First-principles data

According to PET-OMat-S (machine-learned potential), the (110) surface plane of Fe3 Hf4 Mn1 [P4/mmm] (slab thickness = 4.4 Å) has a specific surface energy of 1.9 J m⁻². At the DFT-r2SCAN level, a neutral missing oxygen atom (site 1 of 3) in O5 Ta2 [Pbam] (O-rich limit, 28-atom supercell) shows an energy of formation of 6.3 eV. According to r2SCAN+rVV10, the (11$\bar{2}$0) surface plane of As2 La1 Mg1 Ni2 [P$\bar{3}$m1] (slab thickness = 8.2 Å) has a D(E) averaged from about 0.2 eV below to about 0.2 eV above E$_F$ of 0.614 states/eV per atom. According to DFT (LDA), a 2D sheet of Ge1 S1 Se3 Sn1 [P2$_1$/m] (1L nanosheet) has a cleaving energy of 0.2 J m⁻². At the DFT-r2SCAN level, the (110) surface of V2MoCr [P4/mmm] (4.2 Å film) shows a workfunction of 4.6 eV. According to DFT-r2SCAN, a neutral missing potassium atom in Cu1 K2 N6 O12 Pb1 [Fmmm] (44-atom simulation cell, with respect to the elemental phases) has an energy of formation of 3.5 eV. According to r2SCAN+rVV10, Cl2 Cr1 F4 La1 [I4/mmm] has a max. atomic spin moment m$_s$ of 2.531 μB. According to vdW-DF-C09, tantalum incorporated on the strontium sublattice in tetragonal perovskite SrHfO$_3$ (substituted fraction x = 1/8) has a net spin magnetic moment per cell of 3 μB and a max. atomic spin moment m$_s$ of 2.071 μB. According to r2SCAN+rVV10, manganese incorporated on the ruthenium sublattice in CsCl-type RuSi [Pm$\bar{3}$m] (substituted fraction x = 1/16) has a D(E) averaged from about 0.4 eV below to about 0.4 eV above E$_F$ of 0.132 states/eV per atom. According to DFT (LDA), Cd1 Cu2 Mg1 O4 [Cmmm] (remark: doubtful: it includes the strain energy of another functional's geometry) has a mixing energy relative to MgCd$_3$O$_4$ and MgCu$_3$O$_4$ in the Cmmm structure of 28.37 meV/atom. At the DFT-r2SCAN level, a neutral Sc vacancy (next to 12 Sc) in YSc4 [I4/mmm] (25-atom cell) shows a D(E) averaged from about 0.4 eV below to about 0.4 eV above E$_F$ of 1.788 states/eV per atom. At the DFT (LDA) level, arsenic incorporated on the germanium sublattice (site 2 of 7) in Ge11 Sn1 [R3] (substituted fraction x = 1/44) shows a D(E) averaged from about 0.4 eV below to about 0.4 eV above E$_F$ of 0.147 states/eV per atom. At the DFT-r2SCAN level, the (10$\bar{1}$1) surface plane of Au1 Ni2 Sn4 [R$\bar{3}$m] (slab thickness = 3.6 Å) shows an average distance from each atom to its closest neighbor of 2.554 Å, a geometric slab thickness excluding atomic radii of 1.888 Å and a shortest nearest-neighbor distance of 2.531 Å. At the DFT-HSE06 level, a neutral antimony-on-iridium antisite (4-fold site) in Ir3 Mg1 Sb4 Sr2 [P$\bar{4}$m2] (30 atoms/cell) shows a D(E) averaged from about 0.4 eV below to about 0.4 eV above E$_F$ of 0.312 states/eV per atom. At the r2SCAN+D3(BJ)-ATM level, a neutral indium-on-palladium antisite (site 1 of 4) in Cu1 In2 Pd9 [P4/mmm] (24-atom simulation cell, with respect to the elemental phases) shows an energy of formation of -1.7 eV. At the EAM (force field) level, Co1 Fe4 Pt3 [I4/mmm] shows a lowest Γ-point phonon frequency excluding acoustic modes (imaginary reported as negative) of 83.24 cm^-1. According to GAM, the (10$\bar{1}$0) surface plane of As2 La2 Pt1 [P6$_3$/mmc] (slab thickness = 11.3 Å) has a D(E) averaged from about 0.2 eV below to about 0.2 eV above E$_F$ of 0.386 states/eV per atom. According to SG4, the (11$\bar{2}$0) surface plane of Ag1 Bi1 Sn1 [R$\bar{3}$m] (slab thickness = 9.0 Å) (remark: doubtful: it includes the strain energy of another functional's geometry) has a specific surface energy of 0.5 J m⁻². At the DFT-PBEsol level, Al2 Ga1 Rh1 Sc3 Sn2 [Amm2] shows a v$_t$ (polycrystal) of 3.177 km s⁻¹ and a Debye temperature from elastic constants of 393.1 K. At the DFT-HSE06 level, the (0001) surface plane of ordered Sn$_{0.5}$Ge$_{0.5}$ [P6$_3$/mmc] (14.1-Å-thick slab passivated with hydrogen) shows a VBM depth below vacuum of 4.7 eV. According to MS-B86bl, the (110) surface plane of Ag1 Cl6 Rb2 Rh1 [Fm$\bar{3}$m] (slab thickness = 10.5 Å) has a VBM depth below vacuum of 6.0 eV. According to optB88-vdW, a neutral aluminum-on-cobalt antisite in Al2 Co1 Ta1 [P4/mmm] (32-atom simulation cell, with respect to the elemental phases) (remark: doubtful: it includes the strain energy of another functional's geometry) has an energy of formation of 2.1 eV. At the MACE-MPA-0 (machine-learned potential) level, a neutral chromium-on-nickel antisite in Cr2 Ni1 Te4 [I4$_1$/amd] (28-atom simulation cell, with respect to the elemental phases) shows an energy of formation of 0.8 eV. At the DFT-r2SCAN level, a neutral missing sulfur atom (site 2 of 3) in 6H-ZnS (36 atoms/cell) shows an average outward displacement of the defect's nearest neighbors of -0.259 Å and a largest displacement of a host atom of 0.510 Å. At the DFT-HSE06 level, Cd1 Mg1 Se3 Zn1 [P6$_3$mc] shows an electron band mass of 0.14 m0. According to TASK, LiAuC2 [P-6m2] has a calculated energy band gap of 2.3 eV. According to SCAN, a 2D sheet of Cd1 Pb3 S1 Se3 [Imm2] (2-layer) (remark: doubtful) has a VBM depth below vacuum of 4.7 eV. According to PET-MAD-S 1.6 (machine-learned potential), As1 Cu1 Zn1 [P$\bar{3}$m1] has a lowest Γ-point phonon frequency excluding acoustic modes (imaginary reported as negative) of 27.02 cm^-1. According to DFT-r2SCAN, indium incorporated on the gallium sublattice in Ga1 Sc1 Zn2 [P4/mmm] (substituted fraction x = 1/8) has an a-axis lattice constant of 4.029 Å, a c-axis lattice parameter of 4.108 Å, an average distance from the dopant site to its 12 nearest neighbors of 2.917 Å and a relative change in volume per atom of 1.462 %. According to MS1, Lu substituting for Sr in SrS3 [Aea2] (25% Lu) has a calculated widest band gap in the vicinity of the Fermi level of 0.515 eV and a calculated electronic gap between occupied and empty levels of 0.515 eV. According to DFT-r2SCAN, the (010) surface plane of Au2 Pd1 Sn4 [C2/m] (slab thickness = 10.4 Å) has a specific surface energy of 0.8 J m⁻². At the PET-MAD-S 1.6 (machine-learned potential) level, Ge1 Si5 V1 W2 [Fmm2] (remark: without LO-TO splitting) shows a highest Γ-point phonon frequency of 435 cm^-1.